- H-terminated Si(001)-(2×1) with a subsurface C neighbour (one atom, just below the reaction site), reaction BH3(g) + H* → BH2* + H2(g) (exchange with a surface group; the two bonds swap partners) at a surface Si atom, 2.36 nm² supercell: transition-state theory on ωB97M-V//r2SCAN+rVV10 with a CCSD(T) cluster correction (remark: not checked against measurements; a barrierless path may exist; a higher saddle may lie on the way; the saddle covers only a later part of the step; the saddle may be that of another motion) log10 of the reaction rate per free site in s⁻¹ from the gas at 1 Torr and 400 °C 4.7, log10 of the reaction rate per free site in s⁻¹ from the gas at 1 Torr and 600 °C 4.9
- non-crystalline Si₃N₄ with surface concentrations [NH₂] = 4.3 nm⁻² and [NH] = 4.3 nm⁻², etch step (*N)2(*NH)Si(NH2) + H2O(g) → (*N)(*NH)Si(NH2)(OH) + *NH (H2O breaking the Si-N back bond (to *N)), initial coordination shell of the reacting Si: 4 N at 1.71, 1.71, 1.81 and 1.85 Å, scissile bond 1.85 Å, supercell area 1.16 nm²: transition-state theory on RPBE//r2SCAN+rVV10 (remark: r2SCAN+rVV10 missed its lab check on barriers; a higher saddle may lie on the way; its edge-sharing tetrahedra may be unusually reactive; one patch of a glass that a learned potential made; one site of one small amorphous model; the surface is metastable, as it has a lower form) log10 of the reaction rate per free site in s⁻¹ from the gas phase at 1 Torr and 25 °C -23.1, log10 of the reaction rate per free site in s⁻¹ from the gas phase at 1 Torr and 250 °C -12.6, log10 of the reaction rate per free site in s⁻¹ from the gas phase at 1 Torr and 600 °C -7.0, log10 of the rate constant in s⁻¹ for reaction from the adsorbed state at 25 °C -14.5
- stepped silicon (001)-(2×1) surface, rebonded SB edge structure, all other surface sites capped by H, reaction GeH3CH3(g) → GeH2CH3* + H* (dissociative adsorption) at two neighbouring rebonded atoms at a step's foot (bare Si and bare Si), 4.73 nm² supercell: transition-state theory on rev-vdW-DF2//r2SCAN+rVV10 (remark: r2SCAN+rVV10 missed its lab check on barriers) log10 of the reaction rate per free site in s⁻¹ from the gas at 1 Torr and 600 °C 4.5, log10 of the reaction rate per free site in s⁻¹ from the gas at 1 Torr and 800 °C 4.1, log10 of the reaction rate per free site in s⁻¹ from the gas at 1 Torr and 1000 °C 3.9, log10 of the rate constant in s⁻¹ from the adsorbed state at 400 °C 11.8, log10 of the rate constant in s⁻¹ from the adsorbed state at 600 °C 11.9, log10 of the rate constant in s⁻¹ from the adsorbed state at 800 °C 12.0
- clean Si(001)-(2×1) with one subsurface Ge atom just below the reaction site, reaction SiH2Cl2(g) → SiHCl2* + H* (dissociative adsorption) at the two atoms of one dimer (bare Si and bare Si), 2.36 nm² supercell: transition-state theory on HSE06-D3(BJ)//r2SCAN+rVV10 (remark: r2SCAN+rVV10 missed its lab check on barriers) log10 of the reaction rate per free site in s⁻¹ from the gas at 1 Torr and 400 °C 3.7, log10 of the reaction rate per free site in s⁻¹ from the gas at 1 Torr and 600 °C 3.2, log10 of the reaction rate per free site in s⁻¹ from the gas at 1 Torr and 800 °C 2.9, log10 of the reaction rate per free site in s⁻¹ from the gas at 1 Torr and 1000 °C 2.7, log10 of the rate constant in s⁻¹ from the adsorbed state at 400 °C 10.2, log10 of the rate constant in s⁻¹ from the adsorbed state at 600 °C 10.5
- hydroxylated (101) face of α-cristobalite (SiO₂) bearing 4.9 Q³ silanols per nm², etch step (*O)2SiF2 + PF3(g) → (*O)SiF3 + *OPF2 (PF3 breaking the Si-O back bond; once the site has reacted with 1 HF), cell area 1.63 nm²: transition-state theory on rev-vdW-DF2//r2SCAN+rVV10 (remark: r2SCAN+rVV10 missed its lab check on barriers) log10 of the reaction rate per free site in s⁻¹ from the gas phase at 1 Torr and 25 °C -27.1, log10 of the reaction rate per free site in s⁻¹ from the gas phase at 1 Torr and 250 °C -15.4, log10 of the reaction rate per free site in s⁻¹ from the gas phase at 1 Torr and 600 °C -9.0, log10 of the rate constant in s⁻¹ for reaction from the adsorbed state at 25 °C -19.9, log10 of the rate constant in s⁻¹ for reaction from the adsorbed state at 250 °C -6.9, log10 of the rate constant in s⁻¹ for reaction from the adsorbed state at 600 °C -0.1
- Ge(100)-(2×1), with one H on each dimer atom, etch step (*Ge)2(*GeH)GeH + HCl(g) → (*Ge)2(*GeH)GeCl + H2(g) (HCl replacing H), 1.28 nm² cell: transition-state theory on HSE06-D3(BJ)//r2SCAN+rVV10 (remark: r2SCAN+rVV10 missed its lab check on barriers) log10 of the reaction rate per free site in s⁻¹ from the gas phase at 1 Torr and 25 °C -12.6, log10 of the reaction rate per free site in s⁻¹ from the gas phase at 1 Torr and 250 °C -5.5, log10 of the reaction rate per free site in s⁻¹ from the gas phase at 1 Torr and 600 °C -1.6, log10 of the rate constant in s⁻¹ for reaction from the adsorbed state at 25 °C -7.4, log10 of the rate constant in s⁻¹ for reaction from the adsorbed state at 250 °C 1.2